CH2N2 in Fdd2 | PBEsol | density 2.58 g/cm³
LaO(ClO2) in Pcca | r2SCAN+rVV10 | density 4.76 g/cm³ | energy above competing phases 227 meV/atom | cohesive energy 4.77 eV/atom
CaIn2O4 in C2/m | r2SCAN | density 5.55 g/cm³ | energy above competing phases 59 meV/atom | cohesive energy 4.81 eV/atom
YScS2 in R-3m | r2SCAN | density 4.24 g/cm³ | energy above competing phases 17 meV/atom | states at Fermi level 0.48 per eV per atom
LiSc in Pm-3m | r2SCAN+rVV10 | density 2.03 g/cm³ | cohesive energy 2.67 eV/atom | states at Fermi level 1.215 per eV per atom
Hg3As4O12 in P-31m | r2SCAN | density 6.96 g/cm³ | energy above competing phases 0 meV/atom | cohesive energy 3.57 eV/atom
ordered ScHf0.5Zr0.5N2 in P4/mmm | PBEsol | density 7.62 g/cm³ | states at Fermi level 0.21 per eV per atom
CaB6 in Pm-3m | r2SCAN | density 2.46 g/cm³ | energy above competing phases -144 meV/atom | cohesive energy 6.08 eV/atom | states at Fermi level 0.01 per eV per atom; vs experiment: density 2.45 g/cm³
Ti2MoB2 in Cmmm | r2SCAN | density 6.17 g/cm³ | energy above competing phases 56 meV/atom | cohesive energy 6.16 eV/atom | states at Fermi level 0.72 per eV per atom
ferruccite (sodium tetrafluoroborate) in Cmcm | r2SCAN | density 2.62 g/cm³ | cohesive energy 4.98 eV/atom; vs experiment: density 2.47 g/cm³ (293.15 K)
strontium gallium tantalate in I4/m | r2SCAN+rVV10 | density 7.13 g/cm³ | energy above competing phases -52 meV/atom | cohesive energy 6.36 eV/atom
Li2Sn5 in P4/mbm | r2SCAN+rVV10 | density 6.23 g/cm³ | energy above competing phases 13 meV/atom | cohesive energy 3.12 eV/atom | states at Fermi level 0.37 per eV per atom
TiAu3 in Pmmn | r2SCAN | density 15.66 g/cm³ | energy above competing phases 16 meV/atom | cohesive energy 4.06 eV/atom | states at Fermi level 0.33 per eV per atom
BiSbBr2F4 in P1 | r2SCAN+rVV10 | density 6.16 g/cm³ | cohesive energy 3.41 eV/atom
BaPd3HgS2 in R-3m | PBE | density 7.18 g/cm³ | energy above competing phases 19 meV/atom | cohesive energy 3.52 eV/atom | states at Fermi level 0.31 per eV per atom
CaTeO3 in P21/c | r2SCAN+rVV10 | density 4.36 g/cm³ | energy above competing phases 20 meV/atom | cohesive energy 4.82 eV/atom
Ti2W3Ni in P4/mmm | r2SCAN | density 12.95 g/cm³ | cohesive energy 6.47 eV/atom | states at Fermi level 0.616 per eV per atom
CsSb2Br7 in I4/mmm | r2SCAN+rVV10 | density 4.52 g/cm³ | energy above competing phases 55 meV/atom | cohesive energy 2.60 eV/atom
Be2Zn2P3 in R-3m | r2SCAN | density 3.56 g/cm³ | energy above competing phases 99 meV/atom | cohesive energy 3.17 eV/atom | states at Fermi level 0.22 per eV per atom
La2MoO6 in I4_1/acd | r2SCAN | density 5.78 g/cm³ | energy above competing phases -56 meV/atom | cohesive energy 6.57 eV/atom
MgCuAu2 in Fm-3m | r2SCAN | density 12.65 g/cm³ | energy above competing phases 23 meV/atom | cohesive energy 3.45 eV/atom | states at Fermi level 0.27 per eV per atom
WOsB4 in P-6m2 | r2SCAN | density 12.50 g/cm³ | energy above competing phases 61 meV/atom | cohesive energy 7.11 eV/atom | states at Fermi level 0.29 per eV per atom
Ca3Ag7Ga2 in R-3m | r2SCAN | density 6.73 g/cm³ | energy above competing phases 66 meV/atom | cohesive energy 2.92 eV/atom | states at Fermi level 0.44 per eV per atom
cesium hexafluorohafnate in P-3m1 | r2SCAN+rVV10 | density 5.48 g/cm³ | energy above competing phases -40 meV/atom | cohesive energy 5.27 eV/atom
Ca2RhH6 in Fm-3m | r2SCAN+rVV10 | density 3.43 g/cm³ | cohesive energy 3.35 eV/atom | states at Fermi level 0.151 per eV per atom
YMg2 in I4/mmm | PBEsol | density 3.01 g/cm³ | states at Fermi level 0.94 per eV per atom
K3Au3As2 in R-3m | r2SCAN+rVV10 | density 6.66 g/cm³ | cohesive energy 3.08 eV/atom
LiSrCo4Si4 in P4/mmm | r2SCAN | density 4.87 g/cm³ | energy above competing phases 87 meV/atom | cohesive energy 4.45 eV/atom | states at Fermi level 0.40 per eV per atom
ordered K0.5Li0.5AlSb in P3m1 | r2SCAN | density 3.42 g/cm³ | energy above competing phases 53 meV/atom | cohesive energy 2.89 eV/atom
Li2ZrIn in Fm-3m | r2SCAN | density 5.24 g/cm³ | cohesive energy 2.92 eV/atom | states at Fermi level 0.41 per eV per atom
MoTcTe2 in Pm | r2SCAN+rVV10 | density 7.04 g/cm³ | energy above competing phases 52 meV/atom | cohesive energy 4.68 eV/atom | states at Fermi level 0.41 per eV per atom
K2Li2GeSe4 in C222 | r2SCAN | density 3.44 g/cm³ | energy above competing phases 23 meV/atom | cohesive energy 3.23 eV/atom